Simulation summary

At the r²SCAN level, ZrTiNi (space group Pnma) shows an electric field gradient Vzz at Zr of -4.68 ×10²¹ V/m², an asymmetry parameter of the electric field gradient at Zr of 0.48, an unsigned quadrupole coupling constant (QCC) of Zr of 19.9 MHz, a highest ν_NQR(Zr) of 5.74 MHz, an electric field gradient Vzz at Ti of 1.07 ×10²¹ V/m² and an asymmetry parameter of the electric field gradient at Ti of 0.88. At the r2SCAN+rVV10 level, BaCdAsI (space group R-3m) shows a nearest-neighbour bond length d(Cd–As) of 2.79 Å, a nearest-neighbour bond length d(Ba–As) of 3.34 Å and a nearest-neighbour bond length d(Ba–I) of 3.38 Å.